Simulation summary

amorphous In2O3, O atom (bonded to 3 In at 2.05 to 2.12 Å), defect-free, quenched sample 2 by DFT-r2SCAN (remark: such values missed their lab check; a learned potential made the glass) -> NQCC C_Q for ¹⁷O 5.19 MHz, quadrupole asymmetry parameter η 0.59
α-cristobalite SiO2(101) with 4.9 single silanols per nm², reaction Mg-O-H* + Hf(NMe2)4 → Mg-O-Hf(NMe2)3* + HNMe2 (next cycle's ligand exchange; following O-H* + MgCp2 → O-Mg(C5H5)* + CpH and then O-Mg(C5H5)* + H2O → O-Mg(OH)* + CpH; the grafted Mg is bonded to two O and one OH of the surface), 1.63 nm² cell by transition-state theory on HSE06-D3(BJ)//r²SCAN+rVV10 (remark: r2SCAN+rVV10 missed its lab check on barriers; a barrierless path may exist; a lower path may exist; other bonds change too; the products lie above the transition state; the reference surface relaxed to a lower form) -> log10 of the rate constant in s⁻¹ from the adsorbed state at 100 °C 5.1, log10 of the rate constant in s⁻¹ from the adsorbed state at 200 °C 6.7, log10 of the rate constant in s⁻¹ from the adsorbed state at 300 °C 7.7, log10 of the rate constant in s⁻¹ from the adsorbed state at 400 °C 8.4